{"formula": "AlPt12Fe3", "sg": "P4/mmm", "case": "under biaxial strain of +2.25% in the (001) plane", "xc": "GGA-PBEsol", "a [Å]": 3.956, "cell parameter along the c axis [Å]": 14.95, "mass density [g cm⁻³]": 17.99, "average nearest-neighbor distance [Å]": 2.714, "minimum distance from Fe to its nearest neighbors [Å]": 2.705, "distance from iron to the furthest atom in its first coordination sphere [Å]": 2.798}
{"formula": "TaMo3S7Te", "sg": "P3m1", "xc": "LDA", "density of states within about 0.4 eV of the Fermi energy [states/eV per atom]": 0.227}
{"formula": "BiAsS3", "sg": "R3m", "xc": "HSE06+D3", "mean atomic volume [Å³/atom]": 23}
{"formula": "YPt2Sn", "sg": "P63/mmc", "xc": "rMS-RPBEl", "mean atomic volume [Å³/atom]": 20}